| crystal | case | method | remark | log10 of the net rate per site in s⁻¹, ignoring competing reactions (150 °C) | log10 of the net rate per site in s⁻¹, ignoring competing reactions (250 °C) | log10 of the net rate per site in s⁻¹, ignoring competing reactions (350 °C) | log10 of the net rate per site in s⁻¹, ignoring competing reactions (450 °C) |
|---|---|---|---|---|---|---|---|
| a-SiO₂ slab with 4.1 surface OH per nm² | reaction C6H4N3* + H2 → benzotriazole + H* at a full inhibitor layer of benzotriazole (bound by benzotriazole + OH* → C6H4N3* + H2O; 2.1 per nm²), 1.45 nm² cell, gas at 10 Pa | transition-state theory on ωB97M-V//r²SCAN+rVV10 | r2SCAN+rVV10 missed its lab check on layers' densities and losses; one patch of a glass that a learned potential made; the slab has a lower form | -17.9 | -14.1 | -11.4 | -9.5 |
| amorphous Si3N4 with 4.3 NH2 and 4.3 NH per nm² | reaction Ru(dmbd)(CO)3 → Ru(dmbd)(CO)2* + CO (Ru(dmbd)(CO)3 = tricarbonyl(2,3-dimethylbutadiene)ruthenium), 1.16 nm² cell, gas at 10 Pa | transition-state theory on rev-vdW-DF2//r²SCAN+rVV10 | this method missed its lab check on sticking probabilities; its edge-sharing tetrahedra may be unusually reactive; one patch of a glass that a learned potential made; the slab has a lower form | -13.3 | -10.9 | -9.2 | -7.9 |